Simulation summary

* orthorhombic IrPTe (No. 31): r²SCAN VB1–VB2 splitting 0.73 eV
* MgVAsO6 (P-31c): r²SCAN VB1–VB2 splitting 0.01 eV
* triclinic C₄H₆N₂O₄S (No. 2): r²SCAN+rVV10 VB1–VB2 splitting 0.00 eV
* monoclinic BaPtS₂O₈ (No. 12): r²SCAN VB1–VB2 splitting 0.28 eV
* LiInTeS (Cc): r²SCAN+rVV10 VB1–VB2 splitting 0.28 eV
* monoclinic PtCeSr₂O₆ (No. 14): r²SCAN VB1–VB2 splitting 0.00 eV
* monoclinic BiTlGeS₃ (No. 11): r²SCAN+rVV10 VB1–VB2 splitting 0.49 eV
* monoclinic C₁₃H₁₉ClO₃ (No. 4): r²SCAN+rVV10 VB1–VB2 splitting 0.00 eV
* tetragonal BeNaPO₄ (No. 82): r²SCAN VB1–VB2 splitting 0.00 eV
* rhombohedral BiCsSeS (No. 160): r²SCAN+rVV10 VB1–VB2 splitting 0.62 eV
* orthorhombic Ba₂Ge (No. 62): r²SCAN VB1–VB2 splitting 0.19 eV
* BaS (Pm-3m): r²SCAN+rVV10 VB1–VB2 splitting 0.00 eV
* ZnAl2S4 (P-42m): r²SCAN VB1–VB2 splitting 0.00 eV
* orthorhombic HfAlCuS₄ (No. 74): r²SCAN VB1–VB2 splitting 0.00 eV
* triclinic C₁₁H₁₁NO₅ (No. 2): r²SCAN+rVV10 VB1–VB2 splitting 0.02 eV
* orthorhombic K₃ZnNO₃Cl₄ (No. 62): r²SCAN VB1–VB2 splitting 0.00 eV